We ran rev-vdW-DF2//r²SCAN+rVV10 on the etch step (*Si)3SiH + HBr(g) → (*Si)3SiBr + H2(g) (HBr replacing H) on Si(111) with one H bonded to every outermost Si atom (lateral cell area of 1.15 nm²) (remark: r2SCAN+rVV10 missed its lab check on barriers) and found that its activation energy Ea, referenced to the adsorbed state is 1.14 eV, its ΔETS (relative to the separated reactants) is 0.99 eV, its energy barrier of the back reaction from the adsorbed products is 2.00 eV and its overall energy barrier, desorption included (largest energy rise from any state to any later state) is 1.14 eV.
When the reaction Hf-O-H* + GaMe3 → Hf-O-GaMe2* + CH4 (next cycle's ligand exchange; following O-H* + HfCl4 → O-HfCl3* + HCl and then O-HfCl3* + H2O → O-HfCl2(OH)* + HCl and then O-HfCl2(OH)* + H2O → O-HfCl(OH)2* + HCl and then O-HfCl(OH)2* + H2O → O-Hf(OH)3* + HCl; the grafted Hf is bonded to one O and one OH of the surface) on hydroxylated α-cristobalite SiO2(101) with 4.9 single silanols per nm² (1.63 nm² slab cell) is calculated with HSE06-D3(BJ)//r²SCAN+rVV10 (remark: r2SCAN+rVV10 missed its lab check on barriers), the Ea (relative to the adsorbed state) is 0.80 eV, the energy of the transition state above the separated reactants is -0.07 eV, the reverse barrier height with respect to the products in their adsorbed state is 1.45 eV and the overall activation energy, largest rise from any state to a later one, with desorption included is 0.80 eV.